DFT results

Within HSE06 on r2SCAN geometries, a Ga atom (neighbours O at 1.80, 1.82, 1.85 and 1.94 Å; nearest metal Zn at 2.67 Å; 3.08 Å from the defect) at an O vacancy (charge +2; the missing O was bonded to 2 Ga and 1 Zn; nearest metals Zn at 2.6 Å, Ga at 3.0 Å, Zn at 3.1 Å, Ga at 3.1 Å and In at 3.1 Å) in amorphous In-Ga-Zn oxide (In:Ga:Zn = 1:1:4) (remark: such values missed their lab check; a learned potential made the glass; includes a lasting rearrangement of the glass) is found to have a quadrupole coupling C_Q of ⁷¹Ga of 23.0 MHz and a field-gradient asymmetry η of 0.65. Within LAK on r2SCAN geometries, an O atom (bonded to 1 In and 2 Ga; 3.23 Å from the defect) at interstitial H (charge +1; as a hydroxyl; nearest metals Ga at 2.4 Å, Ga at 2.5 Å, Ga at 2.5 Å, Ga at 2.7 Å and In at 3.2 Å) in non-crystalline In–Ga–Zn oxide with [In]:[Ga]:[Zn] = 1:3:2 (remark: such values missed their lab check; a learned potential made the glass) is found to have a quadrupole coupling C_Q of ¹⁷O of 5.40 MHz. F⁺ fragment ion production via e⁻ + C2HF5 → CHF2CF2 + F⁺ + 2e⁻ in the gas phase (parent molecule: pentafluoroethane) was studied in CCSD(T)//ωB97X-D3(BJ), where its thermochemical threshold energy at 0 K equals 22.72 eV. A Ga atom (bonded to 3 N, and to O of the surface) of intact adsorbed Ga(NMe2)3 on α-cristobalite SiO2(101) with 4.9 single silanols per nm² (coverage 0.61 per nm²) was studied in HSE06 ΔSCF on r2SCAN+rVV10 geometries (remark: not checked against measurements; at best metastable, as a reacted form is lower), where its core-level Ga 2p3/2 binding-energy shift (relative to Ga bonded to 3 N in gaseous Ga(NMe2)3) equals 0.56 eV. initially bare Ir(111), after adsorbing 11.8 N per nm² (0.76 nm² cell) was studied in r2SCAN+rVV10, where its mean Bader charge (added N bonded to 3 Ir, in an fcc hollow) equals -0.66 e and its mean N-Ir bond length (added N bonded to 3 Ir, in an fcc hollow) equals 1.978 Å. the dissociative (e,2e) ionization of gas-phase Ru(CO)4(OH2) to H2O⁺ and neutral Ru(CO)4 was studied in ωB97M-V//ωB97X-D3(BJ) (remark: not checked against measurements), where its thermochemical threshold energy at 0 K equals 12.80 eV. An In atom (bonded to 6 O and 1 H; to 6 O without the defect; 1.93 Å from the defect) at interstitial H (charge -1; as H on metal; nearest metals Zn at 1.7 Å, In at 1.9 Å, Zn at 2.4 Å, In at 3.1 Å and Ga at 3.5 Å) in InGaZnO4 in the amorphous state was studied in LAK on r2SCAN geometries (remark: such values missed their lab check, which had only other elements; a learned potential made the glass; usually not the lowest form at this charge), where its quadrupole coupling C_Q of ¹¹⁵In equals 158 MHz. aqueous Si–N bond cleavage in Si(OH)2F-NHSiH3 (Si3N4 cluster model) by H2O with the assistance of H3PO4 (3 further explicit waters, etchant at 1 mol/L, associative path) was studied in ωB97M-V/SMD//B3LYP-D4 (remark: this method missed its lab check), where its electronic energy of the third intermediate relative to the separated reactants (adduct) equals -69.7 kJ/mol, its electronic energy of the fourth transition state relative to the separated reactants (Si-N breaks) equals -46.5 kJ/mol and its electronic energy of the product complex relative to the separated reactants equals -101.8 kJ/mol. gaseous MoHCp2I was studied in ωB97X-D3(BJ), where its dipole moment equals 5.73 D. Within rev-vdW-DF2, the reaction Ta((CH3)3CN)(NH3)* → Ta((CH3)3CNH)(NH2)* on N-terminated ε-TaN(10-11) (remark: a much lower path may exist) is found to have a N-H distance in the transition state (breaking bond) of 1.26 Å, a N-H distance in the transition state (forming bond) of 1.48 Å, a magnitude of the transition state's imaginary frequency (rigid slab) of 1173 cm-1, a net Bader charge on the adsorbate in the transition state of 0.70 e and a zero-point correction to the forward barrier of -0.08 eV. An O atom (bonded to 1 Ga and 2 Zn at 1.80 to 1.97 Å) in amorphous Ga-Zn oxide (Ga:Zn = 5:1) (defect-free, quenched sample 1) was studied in r2SCAN with semicore states (remark: such values missed their lab check; a learned potential made the glass), where its quadrupole coupling C_Q of ¹⁷O equals 4.56 MHz. gaseous AsF (name: arsenic monofluoride) was studied in binary-encounter-Bethe (BEB) theory on Hartree-Fock orbitals with an ωB97M-V threshold (remark: not checked against measurements), where its total electron-impact ionization cross section at 10 eV equals 0.136 Å², its total electron-impact ionization cross section at 12 eV equals 0.549 Å², its total electron-impact ionization cross section at 15 eV equals 1.10 Å², its total electron-impact ionization cross section at 20 eV equals 1.98 Å², its total electron-impact ionization cross section at 30 eV equals 3.32 Å² and its total electron-impact ionization cross section at 50 eV equals 4.36 Å².